tetragonal Nd2CuO4 (space group #139), at 3 GPa | PBEsol | volumetric strain -1.895 %
rhombohedral ordered CoGa0.75Al0.25 (space group #166), at 1.5 GPa | r2SCAN | volumetric strain -0.725 %
rhombohedral ordered Ge1.5Si1.5C2 (space group #160), at 2 GPa | r2SCAN+rVV10 | volumetric strain -2.740 %
trigonal TiMn2Se6 (space group #164), at 3 GPa | r2SCAN+rVV10 | volumetric strain -6.985 %